Computed values

Within harmonic transition-state theory on rev-vdW-DF2, SiHF₃* decomposition to SiF₃* + H* on the Si termination of C49-TiSi₂(021) in the a < c < b cell setting (remark: this method missed its lab check on barriers; the saddle is mainly another motion than the bond's breaking) is found to have a log10 of the forward rate constant in s⁻¹ (200 °C) of 9.4, a log10 of the forward rate constant in s⁻¹ (300 °C) of 9.7, a log10 of the forward rate constant in s⁻¹ (400 °C) of 10.0, a log10 of the backward rate constant in s⁻¹ (300 °C, per site at unit coverages) of 3.7 and a log10 of the reaction probability per collision from the gas (300 °C) of -3.8.
the elementary step CH₃C(O)₂CHC(CH₂)O* + O* → CH₃C(O)₂CHC(CH)O* + OH* on Mo(110) was studied in harmonic transition-state theory on rev-vdW-DF2 (remark: this method missed its lab check on barriers), where its log10 of the forward rate constant in s⁻¹ (200 °C, per site at unit coverages) equals -2.1, its log10 of the forward rate constant in s⁻¹ (300 °C, per site at unit coverages) equals 0.5, its log10 of the forward rate constant in s⁻¹ (400 °C, per site at unit coverages) equals 2.4 and its log10 of the backward rate constant in s⁻¹ (300 °C, per site at unit coverages) equals 7.5.
Within harmonic transition-state theory on RPBE//rev-vdW-DF2, the reaction Ru(CH2)Cp(CO)2* → RuCp(CO)2* + CH2* on Ru(0001) is found to have a log10 of the forward rate constant in s⁻¹ (200 °C) of 12.7, a log10 of the forward rate constant in s⁻¹ (300 °C) of 12.7, a log10 of the forward rate constant in s⁻¹ (400 °C) of 12.8 and a log10 of the backward rate constant in s⁻¹ (300 °C, per site at unit coverages) of 4.6.
Within harmonic transition-state theory on rev-vdW-DF2, the TiBr₄* + AlH₃* ⟶ AlH₃Br* + TiBr₃* step at the Al-terminated γ-TiAl (110) slab (remark: this method missed its lab check on barriers; a lower path, on which other bonds change too, may exist) is found to have a log10 of the forward rate constant in s⁻¹ (200 °C, per site at unit coverages) of 1.9, a log10 of the forward rate constant in s⁻¹ (300 °C, per site at unit coverages) of 3.9 and a log10 of the forward rate constant in s⁻¹ (400 °C, per site at unit coverages) of 5.3.